{"formula": "ErGeNi", "sg": "Pnma", "xc": "r2SCAN meta-GGA", "average volume per atom [A^3/atom]": 17}